| compound | symmetry | case | functional | result |
|---|---|---|---|---|
| YInTeO6 | #163 | T/K = 300 | r2SCAN meta-GGA | a-axis lattice thermal conductivity 10 W m⁻¹ K⁻¹; κL,b 10 W m⁻¹ K⁻¹; κL,c 7.4 W m⁻¹ K⁻¹ |
| TaO2 | I41/a | - | r2SCAN meta-GGA | volume 12 Å3/atom |